Simulation summary

Ge(111)-Cl surface, reaction GeH4(g) + Cl* → GeH3* + HCl(g) (exchange with a surface group; the two bonds swap partners) at a surface Ge atom, 1.25 nm² cell
functional: r²SCAN+rVV10
length of the new Ge-Ge bond in the product: 2.45 Å